Computed values

| Compound | Case | Theory | Length of the newly formed As-Ge bond in the product [Å] |
|---|---|---|---|
| H-terminated Si(001)-(2×1) | reaction AsH3(g) + H* → AsH2* + H2(g) (exchange with a surface group; the two bonds swap partners) at a surface Ge atom next to Ge, 2.36 nm² supercell | r2SCAN+rVV10 | 2.44 |
| H-covered Ge(111) | reaction AsH3(g) + H* → AsH2* + H2(g) (exchange with a surface group; the two bonds swap partners) at a surface Ge atom, 1.25 nm² cell | r2SCAN+rVV10 | 2.45 |